Calculated properties

- In6PAs5 [P3m1, #156], -1.2% (0001) biaxial strain: GFN1-xTB (tight binding) (remark: without LO-TO splitting) top optical phonon 340 cm⁻¹
- CrBO3 [R-3c, #167]: LDA lowest optical phonon at the zone centre (negative if imaginary) 274.3 cm⁻¹
- Cd4SSe2Te [Pm], +2% biaxial strain in the (001) plane: Stillinger-Weber (force field) energy relative to the unstrained cell 6.939 meV/atom, mean in-plane stress, positive in tension 1.931 GPa
- aluminum gallium oxide (AlGaO3) [R3c, #161], uniaxial strain ∥ [0001]: -0.5%: MACE-MPA-0+D3(BJ) (machine-learned potential) volume 9.1 Å³ per atom
- AlB3N4 [Pm, #6], uniaxial strain ∥ [100]: -2%: HSE06@PBE computed smallest direct gap 5.043 eV
- Ru-Rh compound Ru7Rh3 [P-6m2, #187], [1-100], [0001] shear strain component = +1.5%: GGA-PBEsol mean distance to the nearest neighbour 2.614 Å, shortest distance from Ru to its first shell of neighbours 2.595 Å, longest distance from Ru to its first shell of neighbours 2.693 Å
- hcp Zn [P63/mmc]: GGA-PBEsol (remark: doubtful) mean Fermi velocity 14.69 10⁵ m/s
- Cu2InGaO4 [P-3m1], -2.4% biaxial strain in the (0001) plane: PBE0 computed smallest direct gap 3.619 eV